Simulation summary

Fe2Sb2O7 [C2/m] / rev-vdW-DF2 (remark: not the ground state) / density of states within about 0.4 eV of the Fermi energy: 0.496 states/eV per atom / DOS spin polarization near EF: -89.17 % / maximum spin magnetic moment on a single atom: 3.693 Bohr magnetons
Y5Pb2O12 [C2/m], at the lattice parameters of Y5Ge2O12 / DFT-r2SCAN / density of states within about 0.4 eV of the Fermi energy: 0.689 states/eV per atom
Zr3TiV2C6 [P3m1] / DFT-r2SCAN / density of states within about 0.4 eV of the Fermi energy: 0.324 states/eV per atom
Ti3Mo3C4N2 [P4mm], on the lattice of Ti3Ta3C4N2 / SG4 / density of states within about 0.4 eV of the Fermi energy: 0.499 states/eV per atom
1T-VSe2 / r²SCAN+rVV10 / density of states within about 0.4 eV of the Fermi energy: 0.588 states/eV per atom / DOS spin polarization near EF: 78.49 % / maximum spin magnetic moment on a single atom: 1.306 Bohr magnetons
Ru2Ti3Al [Amm2] / DFT-r2SCAN / density of states within about 0.4 eV of the Fermi energy: 1.001 states/eV per atom / highest zone-center phonon frequency of the computed cell: 363.7 cm⁻¹ / enthalpy of mixing ΔH_mix from the I4/mmm end members RuAl2 and RuTi2: 20.48 meV/atom
ordered Ta0.5Nb0.5C [P-6] / DFT-PBEsol / density of states within about 0.4 eV of the Fermi energy: 0.526 states/eV per atom / GH: 85.99 GPa / modulus of elasticity (Hill average): 232.5 GPa / elastic stiffness constant C11: 310.9 GPa / elastic stiffness constant C12: 216.5 GPa / elastic stiffness constant C13: 208.7 GPa
MgHfCuIn [Imm2] / DFT-PBEsol / density of states within about 0.4 eV of the Fermi energy: 0.382 states/eV per atom / highest zone-center phonon frequency of the computed cell: 254.1 cm⁻¹